crystal & system & functional & remark & d(Ta–O) between the attacked and leaving atoms [Å] & distance of the molecule's oxygen atom from the attacked tantalum atom [Å] & interatomic distance between the reacting molecule's O and the migrating H [Å] & internuclear distance r from the migrating H to the leaving-group O [Å] \\
\hline
amorphous Ta2O5 & reaction Ta-O + H2O → Ta-OH + H-O of one molecule with one Ta-O bond, at one 2.05 Å bond picked as typical, with the attacked Ta bonded to 6 O, and the leaving O to 3 Ta at angles of 108° and 124° to the bond, at the transition state & r2SCAN+rVV10 & a learned potential made the glass; other bonds change too; the attacked bond doesn't fully break; a higher saddle may lie on the way & 2.36 & 2.58 & 1.37 & 1.07 \\